{"formula": "N2 Sc1 Zr2", "sg": "R-3m", "case": "(01-18) surface", "xc": "r²SCAN", "surface energy [J/m2]": 1.68}
{"formula": "Ir24 Ni11 Sb1", "sg": "Pmmm", "case": "(011) surface", "xc": "r²SCAN", "surface energy [J/m2]": 2.30}
{"formula": "C32 Co8 Li7 O32 Tl1", "sg": "R3m", "case": "(11-20) surface, spin polarization neglected", "xc": "r²SCAN", "surface energy [J/m2]": 0.15}
{"formula": "ordered Ba0.75Sr0.25Te0.5Se0.5", "sg": "R-3m", "case": "(01-15) surface", "xc": "r2SCAN+rVV10", "surface energy [J/m2]": 0.56}
{"formula": "Ni4GaSi7", "sg": "P-43m", "case": "(211) surface, no spin", "xc": "r²SCAN", "surface energy [J/m2]": 1.57}
{"formula": "Be2 Gd1 Hg16 Li1 Se20", "sg": "P-4", "case": "(210) surface", "xc": "r2SCAN+rVV10", "surface energy [J/m2]": 0.36}
{"formula": "Al2 Co1 Ni1", "sg": "Fm-3m", "case": "(111) surface", "xc": "r²SCAN", "surface energy [J/m2]": 2.50}
{"formula": "Ag8 Al6 F32 In1 Mo1", "sg": "P-1", "case": "(22-1) surface", "xc": "r²SCAN", "surface energy [J/m2]": 0.53}
{"formula": "Ga2 Mg3 O18 Te4", "sg": "R32", "case": "(0001) surface", "xc": "r²SCAN", "surface energy [J/m2]": 0.95}
{"formula": "Cu1 K1 S3 Ti1", "sg": "Cmcm", "case": "(130) surface", "xc": "r²SCAN", "surface energy [J/m2]": 0.35}
{"formula": "ordered Hf0.5Ti0.5N", "sg": "P6_3/mmc", "case": "(10-11) surface", "xc": "r²SCAN", "surface energy [J/m2]": 2.21}
{"formula": "OsSi2", "sg": "C2/m", "case": "(20-1) surface", "xc": "r²SCAN", "surface energy [J/m2]": 1.97}